Simulation summary

With DFT (r2SCAN), we obtain for Ga1 W2 (Cmcm) an atomic volume of 16.5 Å3/atom.